First-principles data

compound, space group, case, theory, remark, result, experiment
TaWB2, Amm2, "gap: HSE06, wavelength: 193, period: 100, width: 30, height: 150", "r2SCAN, with independent particles", -, "n (film, λ = 193 nm) 2.20; extinction coefficient k of the film at 193 nm 2.33", -
KGaSi7Te12, P1, temperature: 300, DFT (r2SCAN), -, "κL along the highest-κ direction at 300 K (r2SCAN, BTE) 0.39 W/m·K; r2SCAN-BTE orientationally averaged lattice thermal conductivity at 300 K in the isotopically pure limit 0.34 W/m·K; four-phonon scattering fraction for heat-carrying modes at 300 K from the Boltzmann transport equation with r2SCAN 27.8 %; MFP below which phonons contribute 50% of κ_lat at 300 K (r²SCAN, BTE) 18.0 nm; a-axis lattice thermal conductivity at 300 K (r2SCAN, phonon BTE) 0.31 W/m·K; lattice thermal conductivity along the b axis at 300 K (BTE, r2SCAN) 0.35 W/m·K", -
Mn2HfO6, P-31m, temperature: 300, r2SCAN+U, without scattering by spins, "maximum directional κL at 300 K from the r2SCAN+U phonon Boltzmann transport equation 21.95 W/m·K; average lattice thermal conductivity of the isotopically pure crystal at 300 K (BTE, r2SCAN+U) 21.03 W/m·K; κL along a at 300 K (BTE, r2SCAN+U) 21.95 W/m·K; lattice thermal conductivity along the b axis at 300 K (BTE, r2SCAN+U) 21.95 W/m·K; lattice thermal conductivity along the c axis at 300 K (BTE, r2SCAN+U) 18.71 W/m·K", -
Co3AlO6, Pc, -, DFT (r2SCAN), -, "a-axis lattice thermal conductivity at 300 K (r2SCAN, phonon BTE) 55.19 W/m·K; lattice thermal conductivity along the b axis at 300 K (BTE, r2SCAN) 62.16 W/m·K; lattice thermal conductivity κL in the c direction at 300 K from the phonon BTE with the r2SCAN functional 68.51 W/m·K; MFP below which phonons contribute 50% of κ_lat at 300 K (r²SCAN, BTE) 153.1 nm; r2SCAN-BTE orientationally averaged lattice thermal conductivity at 300 K in the isotopically pure limit 61.82 W/m·K; four-phonon scattering fraction for heat-carrying modes at 300 K from the Boltzmann transport equation with r2SCAN 1.2 %", -
ZnGeF6, Fm-3m, -, DFT (r2SCAN), -, mean atomic volume 14 Å^3/atom, -
RbK4Ba, P-3m1, -, DFT (r2SCAN), -, "rms electron velocity at the Fermi level 6.04 10⁵ m/s; ωp,a 3.49 eV; unscreened plasma frequency along b 3.49 eV; intraband plasma frequency for c-axis polarisation 1.17 eV", -
W7Te6S8, P-6, -, "r2SCAN with independent particles and HSE06's gap, where absorption reaches 1 per μm", -, photon energy at which the absorption coefficient reaches 1 μm⁻¹ 1.35 eV, -
LiCuSb, F-43m, -, DFT (r2SCAN), -, r2SCAN resistivity of a square wire of width 8 nm at 300 K 19.5 μΩ cm, -
PdPS, Pbcn, -, hybrid DFT (HSE06), -, calculated Eg 1.8 eV, "band gap = 1.4 eV (single crystal, 300 to 450 K, thermal gap, twice the activation energy, resistivity vs temperature)"
SiPF7, Pmn21, -, r2SCAN+rVV10, -, ρ 2.35 g/cc; energy relative to competing phases 21 meV per atom; cohesion energy 4.62 eV per atom, -
Sc2S3, Immm, -, DFT (r2SCAN), -, G 41 GPa; Young modulus 101 GPa, -
Ge2Te3, R-3m, -, DFT (r2SCAN), -, ρ 6.13 g/cc; energy relative to competing phases 68 meV per atom; cohesion energy 2.90 eV per atom; electronic density of states at the Fermi level N(EF) 0.56 per eV per atom, -